crystal, space group, functional, average electron effective mass [m0]
MoO3, Cm, r²SCAN+D4, 0.85
HgBiO2I, P4mm, r²SCAN, 0.47
Cr2SeSBr2, Pmm2, r²SCAN+rVV10, 0.59
TaBa2O3N, Immm, r²SCAN, 0.31
Al2CaP2, R-3m, r²SCAN+rVV10, 0.38
RbCrSe2, R-3m, r²SCAN+rVV10, 0.48
MnCs2Te2, Ibam, r²SCAN+rVV10, 1.14
NbHf2HS6, P63/mmc, r²SCAN+D4, 0.59
YGeSbO6, R3, r²SCAN, 0.47
SnHfS3, Pnma, r²SCAN+rVV10, 0.70
Zn2HgS3, Imm2, r²SCAN+rVV10, 0.16
CdGeSiO5, C2/c, r²SCAN, 0.33
CaBiO3, R3, r²SCAN+rVV10, 0.70
CdCaSi2O6, C2/c, r²SCAN, 0.45
ThLa2O4Te, P4/mmm, r²SCAN, 0.76
ZnLiF3, R3c, r²SCAN, 0.56